Calculated properties

We ran GGA-PBEsol on the (11-20) 2H-carborundum surface (7.7 Å film, hydrogen-capped) and found that its slab thickness between the outermost non-H nuclei is 6.122 Å and its minimum interatomic distance excluding H atoms is 1.871 Å.

We ran GGA-PBEsol on the (110) elemental silicon surface (space group #12) (6.5 Å film, hydrogen-capped) and found that its slab thickness between the outermost non-H nuclei is 5.809 Å and its minimum interatomic distance excluding H atoms is 2.324 Å.